rhombohedral ordered Mg0.2Cd0.2Hg0.6S [R3m], -1.5% (10-10) biaxial strain; GGA-PBEsol (remark: without LO-TO splitting); maximum zone-center phonon frequency (no LO-TO splitting): 358 cm⁻¹
monoclinic titania [C2/m]; HSE06 hybrid DFT; ⟨dNN⟩ (Ti site, 6-fold coordination): 1.949 Å
trigonal ordered MoPtSe3.5Te0.5 [P3m1], same cell size and shape as Zr2Pt2Se7Te; r2SCAN+rVV10 (remark: doubtful: two programs disagree under rVV10); magnetic moment: 0.35 Bohr magnetons per atom
V2Ir3Sn [P4/mmm]; HSE06 hybrid DFT; calculated bandgap energy: 0.00 eV
eta-N2Ti3, under an applied pressure of 5 GPa; HSE12 (remark: without LO-TO splitting); maximum zone-center phonon frequency (no LO-TO splitting): 598 cm⁻¹
CuAgZnTiS4 [I-4]; r2SCAN meta-GGA; hole effective mass mh* harmonically averaged over directions: 1.924 mₑ
hexagonal LiMg [P-6m2]; r2SCAN meta-GGA (remark: doubtful); average electron speed at the Fermi level: 8.867 10⁵ m/s
rhombohedral ordered Mg0.5Zn0.5S0.75Te0.25 [R3m]; GGA-PBEsol; minimum optical phonon frequency ω_min at the Γ point (imaginary modes negative): 28.30 cm⁻¹
rhombohedral AlB4N5 [R3m]; GGA-PBEsol; transverse wave speed cT in a polycrystalline solid: 8.373 km s⁻¹; Debye characteristic temperature from elastic data: 1457 K
tetragonal CuHf [P4/nmm], same cell size and shape as HfPd; SOGGA; minimum optical phonon frequency ω_min at the Γ point (imaginary modes negative): 111.6 cm⁻¹
Ti2C [Fd-3m]; HSEsol; calculated bandgap energy: 0.00 eV
rhombohedral manganese metal [R-3m], -1% (0001) biaxial strain; r2SCAN meta-GGA; unit cell dimension a: 2.433 Å; unit-cell parameter c: 18.04 Å; calculated density: 8.879 g cm⁻³; ⟨dNN⟩: 2.433 Å; shortest center-to-vertex distance in the Mn coordination polyhedron: 2.433 Å; longest Mn bond length in the first coordination shell: 2.451 Å [experimental value: unstrained Mn (body-centred cubic): density = 7.43 g/cm³]
Ga5Si [P-62m], on the lattice of Al5Si; HSE06 hybrid DFT; calculated bandgap energy: 0.00 eV
monoclinic AsCu3Se2Te2 [C2], uniaxial [001] strain of +2%; GGA-PBEsol; DOS near EF (about ±0.2 eV): 0.368 states/eV per atom; E(ε) − E(0): 1.164 meV/atom; uniaxial tensile stress (negative in compression): 0.800 GPa
rhombohedral ordered CdS0.5Se0.25Te0.25 [R3m]; r2SCAN meta-GGA; minimum optical phonon frequency ω_min at the Γ point (imaginary modes negative): 24.43 cm⁻¹
orthorhombic Au2Cs3I [Immm], uniaxial [001] strain of -3%; HSE06 hybrid DFT; longest Cs bond length in the first coordination shell: 3.853 Å; average transverse strain: 0.979 %